First-principles data

According to r²SCAN shifted to the HSE06 gap, Tl2Cd2UO6 in C2/m has an onset of direct absorption at 1 per μm of 3.13 eV, a theoretical onset above band gap of 0.40 eV, an onset of direct absorption at 10 per μm of 3.96 eV, a direct absorption at 589 nm of 0.00 per μm and an efficiency of an ideal solar cell 0.5 μm thick by direct absorption of 2.7 %.
According to r²SCAN+rVV10 shifted to the HSE06 gap, C12H8O4 in P-1 has an onset of direct absorption at 1 per μm of 3.23 eV, a theoretical onset above band gap of 0.33 eV, an onset of direct absorption at 10 per μm of 3.28 eV, a direct absorption at 589 nm of 0.00 per μm and an efficiency of an ideal solar cell 0.5 μm thick by direct absorption of 1.8 %.
At the r²SCAN+U shifted to the HSE06 gap level, LiMnGeO4 in Imma shows an onset of direct absorption at 1 per μm of 3.10 eV, a theoretical onset above band gap of 0.18 eV, an onset of direct absorption at 10 per μm of 3.33 eV, a direct absorption at 589 nm of 0.00 per μm and an efficiency of an ideal solar cell 0.5 μm thick by direct absorption of 3.2 %.
At the r²SCAN+rVV10 shifted to the HSE06 gap level, Na2LiGdBr6 in R3 shows an onset of direct absorption at 1 per μm of 5.60 eV, a theoretical onset above band gap of 0.30 eV, an onset of direct absorption at 10 per μm of 6.67 eV, a direct absorption at 589 nm of 0.00 per μm and an efficiency of an ideal solar cell 0.5 μm thick by direct absorption of 0.0 %.
According to r²SCAN shifted to the HSE06 gap with spin–orbit coupling, TlAgCu2Br4 in I222 has an onset of direct absorption at 1 per μm of 3.50 eV, a theoretical onset above band gap of 0.54 eV, an onset of direct absorption at 10 per μm of 3.87 eV, a direct absorption at 589 nm of 0.00 per μm and an efficiency of an ideal solar cell 0.5 μm thick by direct absorption of 1.9 %.
At the r²SCAN shifted to the HSE06 gap level, MgZnSeS in P3m1 shows an onset of direct absorption at 1 per μm of 2.97 eV, a theoretical onset above band gap of 0.11 eV, an onset of direct absorption at 10 per μm of 4.39 eV, a direct absorption at 589 nm of 0.00 per μm and an efficiency of an ideal solar cell 0.5 μm thick by direct absorption of 4.8 %.
At the r²SCAN+rVV10 shifted to the HSE06 gap level, GdHICl in P-3m1 shows an onset of direct absorption at 1 per μm of 4.33 eV, a theoretical onset above band gap of 0.04 eV, an onset of direct absorption at 10 per μm of 4.93 eV, a direct absorption at 589 nm of 0.00 per μm and an efficiency of an ideal solar cell 0.5 μm thick by direct absorption of 0.0 %.
According to r²SCAN shifted to the HSE06 gap, Na3YSc2S6 in C2/m has an onset of direct absorption at 1 per μm of 3.73 eV, a theoretical onset above band gap of 0.82 eV, an onset of direct absorption at 10 per μm of 3.82 eV, a direct absorption at 589 nm of 0.00 per μm and an efficiency of an ideal solar cell 0.5 μm thick by direct absorption of 0.5 %.
According to r²SCAN shifted to the HSE06 gap, ordered Sr1.5Ca0.5ReN3 in P-3m1 has an onset of direct absorption at 1 per μm of 3.20 eV, a theoretical onset above band gap of 0.38 eV, an onset of direct absorption at 10 per μm of 3.94 eV, a direct absorption at 589 nm of 0.00 per μm and an efficiency of an ideal solar cell 0.5 μm thick by direct absorption of 3.9 %.
At the r²SCAN shifted to the HSE06 gap level, KTlTiO3 in C2/c shows an onset of direct absorption at 1 per μm of 3.99 eV, a theoretical onset above band gap of 0.21 eV, an onset of direct absorption at 10 per μm of 4.11 eV, a direct absorption at 589 nm of 0.00 per μm and an efficiency of an ideal solar cell 0.5 μm thick by direct absorption of 0.0 %.
According to r²SCAN+rVV10 shifted to the HSE06 gap, C7H7NO4S in P21/c has an onset of direct absorption at 1 per μm of 3.87 eV, a theoretical onset above band gap of 0.00 eV, an onset of direct absorption at 10 per μm of 3.96 eV, a direct absorption at 589 nm of 0.00 per μm and an efficiency of an ideal solar cell 0.5 μm thick by direct absorption of 0.1 %.
According to r²SCAN+rVV10 shifted to the HSE06 gap, Li2Al2Te3Se in C2 has an onset of direct absorption at 1 per μm of 3.71 eV, a theoretical onset above band gap of 0.58 eV, an onset of direct absorption at 10 per μm of 3.90 eV, a direct absorption at 589 nm of 0.00 per μm and an efficiency of an ideal solar cell 0.5 μm thick by direct absorption of 0.9 %.
At the r²SCAN+rVV10 shifted to the HSE06 gap level, C13H9BrOS in P21 shows an onset of direct absorption at 1 per μm of 3.25 eV, a theoretical onset above band gap of 0.33 eV, an onset of direct absorption at 10 per μm of 3.25 eV, a direct absorption at 589 nm of 0.00 per μm and an efficiency of an ideal solar cell 0.5 μm thick by direct absorption of 2.2 %.
At the r²SCAN+rVV10 shifted to the HSE06 gap level, RbTbGeBr6 in P312 (remark: 4f levels left out) shows an onset of direct absorption at 1 per μm of 4.34 eV, a theoretical onset above band gap of 0.00 eV, an onset of direct absorption at 10 per μm of 4.42 eV, a direct absorption at 589 nm of 0.00 per μm and an efficiency of an ideal solar cell 0.5 μm thick by direct absorption of 0.0 %.
According to r²SCAN shifted to the HSE06 gap with spin–orbit coupling, Bi2(SO4)3 in R-3 has an onset of direct absorption at 1 per μm of 4.69 eV, a theoretical onset above band gap of 0.00 eV, an onset of direct absorption at 10 per μm of 4.75 eV, a direct absorption at 589 nm of 0.00 per μm and an efficiency of an ideal solar cell 0.5 μm thick by direct absorption of 0.0 %.
According to r²SCAN shifted to the HSE06 gap, alpha-La2WO6 has an onset of direct absorption at 1 per μm of 4.51 eV, a theoretical onset above band gap of 0.15 eV, an onset of direct absorption at 10 per μm of 5.13 eV, a direct absorption at 589 nm of 0.00 per μm and an efficiency of an ideal solar cell 0.5 μm thick by direct absorption of 0.0 %.
At the r²SCAN+U shifted to the HSE06 gap level, Cs2UBr5F in Cm shows an onset of direct absorption at 1 per μm of 4.48 eV, a theoretical onset above band gap of 1.20 eV, an onset of direct absorption at 10 per μm of 5.27 eV, a direct absorption at 589 nm of 0.00 per μm and an efficiency of an ideal solar cell 0.5 μm thick by direct absorption of 0.6 %.
According to r²SCAN+rVV10 shifted to the HSE06 gap, C10H17Br2N3 in P21 has an onset of direct absorption at 1 per μm of 4.08 eV, a theoretical onset above band gap of 0.08 eV, an onset of direct absorption at 10 per μm of 4.08 eV, a direct absorption at 589 nm of 0.00 per μm and an efficiency of an ideal solar cell 0.5 μm thick by direct absorption of 0.0 %.
At the r²SCAN shifted to the HSE06 gap level, 6H-BaTcO3 shows an onset of direct absorption at 1 per μm of 3.03 eV, a theoretical onset above band gap of 0.14 eV, an onset of direct absorption at 10 per μm of 3.09 eV, a direct absorption at 589 nm of 0.00 per μm and an efficiency of an ideal solar cell 0.5 μm thick by direct absorption of 4.1 %.
At the r²SCAN shifted to the HSE06 gap level, Al2O3 in Pbcn shows an onset of direct absorption at 1 per μm of 7.55 eV, a theoretical onset above band gap of 0.05 eV, an onset of direct absorption at 10 per μm of 8.17 eV, a direct absorption at 589 nm of 0.00 per μm and an efficiency of an ideal solar cell 0.5 μm thick by direct absorption of 0.0 %.
According to r²SCAN+U shifted to the HSE06 gap, BaSrFe4O8 in Cmc21 has an onset of direct absorption at 1 per μm of 4.58 eV, a theoretical onset above band gap of 0.05 eV, an onset of direct absorption at 10 per μm of 4.69 eV, a direct absorption at 589 nm of 0.00 per μm and an efficiency of an ideal solar cell 0.5 μm thick by direct absorption of 0.0 %.
According to r²SCAN+rVV10 shifted to the HSE06 gap, C22H24CuN14O6 in P-1 has an onset of direct absorption at 1 per μm of 4.71 eV, a theoretical onset above band gap of 0.93 eV, an onset of direct absorption at 10 per μm of 5.04 eV, a direct absorption at 589 nm of 0.00 per μm and an efficiency of an ideal solar cell 0.5 μm thick by direct absorption of 0.0 %.
According to r²SCAN+rVV10 shifted to the HSE06 gap, LiCuSn2Cl6 in R3 has an onset of direct absorption at 1 per μm of 3.73 eV, a theoretical onset above band gap of 0.11 eV, an onset of direct absorption at 10 per μm of 4.38 eV, a direct absorption at 589 nm of 0.00 per μm and an efficiency of an ideal solar cell 0.5 μm thick by direct absorption of 0.5 %.
At the r²SCAN shifted to the HSE06 gap level, Y2MoO4(SeO3)2 in P-1 shows an onset of direct absorption at 1 per μm of 4.57 eV, a theoretical onset above band gap of 0.15 eV, an onset of direct absorption at 10 per μm of 5.20 eV, a direct absorption at 589 nm of 0.00 per μm and an efficiency of an ideal solar cell 0.5 μm thick by direct absorption of 0.0 %.
According to r²SCAN shifted to the HSE06 gap, Ra3CaAm2O9 in P-3m1 has an onset of direct absorption at 1 per μm of 3.12 eV, a theoretical onset above band gap of 0.14 eV, an onset of direct absorption at 10 per μm of 3.99 eV, a direct absorption at 589 nm of 0.00 per μm and an efficiency of an ideal solar cell 0.5 μm thick by direct absorption of 2.2 %.
At the r²SCAN+rVV10 shifted to the HSE06 gap level, C15H18N4O3 in P21 shows an onset of direct absorption at 1 per μm of 4.39 eV, a theoretical onset above band gap of 0.03 eV, an onset of direct absorption at 10 per μm of 5.11 eV, a direct absorption at 589 nm of 0.00 per μm and an efficiency of an ideal solar cell 0.5 μm thick by direct absorption of 0.0 %.
According to r²SCAN+rVV10 shifted to the HSE06 gap, GdHAt2 in P63/mmc has an onset of direct absorption at 1 per μm of 3.50 eV, a theoretical onset above band gap of 0.25 eV, an onset of direct absorption at 10 per μm of 3.90 eV, a direct absorption at 589 nm of 0.00 per μm and an efficiency of an ideal solar cell 0.5 μm thick by direct absorption of 1.2 %.
According to r²SCAN+rVV10 shifted to the HSE06 gap, CaSe in P63/mmc has an onset of direct absorption at 1 per μm of 3.86 eV, a theoretical onset above band gap of 0.69 eV, an onset of direct absorption at 10 per μm of 4.16 eV, a direct absorption at 589 nm of 0.00 per μm and an efficiency of an ideal solar cell 0.5 μm thick by direct absorption of 0.4 %.
According to r²SCAN+U shifted to the HSE06 gap, FeHfSbO6 in P42nm has an onset of direct absorption at 1 per μm of 3.87 eV, a theoretical onset above band gap of 0.45 eV, an onset of direct absorption at 10 per μm of 4.29 eV, a direct absorption at 589 nm of 0.00 per μm and an efficiency of an ideal solar cell 0.5 μm thick by direct absorption of 0.2 %.
According to r²SCAN+U shifted to the HSE06 gap, NiMn2O4 in Fdd2 has an onset of direct absorption at 1 per μm of 2.95 eV, a theoretical onset above band gap of 0.08 eV, an onset of direct absorption at 10 per μm of 4.13 eV, a direct absorption at 589 nm of 0.00 per μm and an efficiency of an ideal solar cell 0.5 μm thick by direct absorption of 4.9 %.
According to r²SCAN+U shifted to the HSE06 gap, RbSrMoF6 in Imma has an onset of direct absorption at 1 per μm of 5.44 eV, a theoretical onset above band gap of 1.84 eV, an onset of direct absorption at 10 per μm of 7.74 eV, a direct absorption at 589 nm of 0.00 per μm and an efficiency of an ideal solar cell 0.5 μm thick by direct absorption of 0.0 %.
At the r²SCAN shifted to the HSE06 gap level, KYP2S6 in P-1 shows an onset of direct absorption at 1 per μm of 3.78 eV, a theoretical onset above band gap of 0.25 eV, an onset of direct absorption at 10 per μm of 4.19 eV, a direct absorption at 589 nm of 0.00 per μm and an efficiency of an ideal solar cell 0.5 μm thick by direct absorption of 0.4 %.